monoclinic Ga2O3, Zn–Li defect pair (Zn_Ga–Li_i), charge +2, spin 1, on the Ga site with 4 O at a mean 1.84 Å, about Cs symmetry, nucleus: Ga with 4 O at 1.82 to 1.86 Å, 3.25 Å from the atom with the most spin, mean of 2 alike by PBEsol on HSE06 geometries → e²qQ/h for ⁶⁹Ga 18.1 MHz, spin-up minus spin-down electron count in the atom's Voronoi cell -0.001 electrons
hexagonal GaN, Mn–vacancy defect pair (Mn_Ga–V_N), charge +3, spin 2, about Cs symmetry, nucleus: Ga with 4 N at 1.93 to 1.99 Å, 3.12 Å from the atom with the most spin, mean of 2 alike by DD-PBE0 on HSE06 geometries → e²qQ/h for ⁶⁹Ga 14.2 MHz, spin-up minus spin-down electron count in the atom's Voronoi cell 0.009 electrons